Within LAK ΔSCF on r2SCAN geometries, an O atom (neighbours Ga at 1.93 Å (which has 4 O), Zn at 2.04 Å (4 O), In at 2.07 Å (5 O), In at 2.45 Å (3 O); 3.47 Å from the defect) at an O vacancy holding one H (charge -1; as H on metal; the missing O was bonded to 1 Ga and 2 Zn; nearest metals Ga at 1.8 Å, Zn at 2.1 Å, In at 2.5 Å, Zn at 3.0 Å and Zn at 3.4 Å) in amorphous InGaZnO4 (remark: not checked against measurements; a learned potential made the glass; metals trap two of the electrons, and in HSE06 such forms are almost never as stable as charge +1; includes a lasting rearrangement of the glass; without the cell's charged background, about 0.2 eV higher per unit of positive charge) is found to have a core-level O 1s binding-energy shift (relative to its element's mean in the defect-free film) of 0.90 eV.